First-principles data

With r2SCAN meta-GGA, we obtain for cubic Ac1 O3 Ru1 [Pm-3m, #221] a volume of 13 Å³/atom.